Computed values

asymmetric 44.4° grain boundary (1 -11 5)/(-1 -1 1) (Σ21) in CsCl-type IrAl | DFT (PBEsol) (remark: not checked against measurements) | grain boundary energy 1.5 J/m²
Σ37 (750)[001] symmetric tilt grain boundary in fcc Al | RPBE (remark: the same calculation in r2SCAN missed its lab check) | grain boundary energy 0.439 J/m²
Σ25 (430)[001] symmetric tilt grain boundary in CsCl-type RhAl | RPBE (remark: not checked against measurements; may depend on the cell's size) | grain boundary energy 1.272 J/m²
Σ51 [1$\bar{1}$0](551) symmetric tilt boundary in a bicrystal of fcc silver | RPBE (remark: the same calculation in r2SCAN missed its lab check) | grain boundary energy 0.364 J/m²
(11$\bar{2}$0) twin boundary in TaN with the WC structure | DFT (PBEsol) (remark: not checked against measurements) | grain boundary energy 0.917 J/m²
the (20-23)[1-210] symmetric tilt grain boundary in hcp Ru | RPBE (remark: the same calculation in r2SCAN missed its lab check) | grain boundary energy 1.607 J/m²
Σ9 (111)/(-1-15)[1-10] asymmetric tilt grain boundary in CsCl-type RuAl | DFT (PBEsol) (remark: not checked against measurements) | grain boundary energy 1.824 J/m²
the Σ57 (445)[1-10] symmetric tilt grain boundary in CsCl-type NiAl | RPBE (remark: not checked against measurements) | grain boundary energy 0.900 J/m²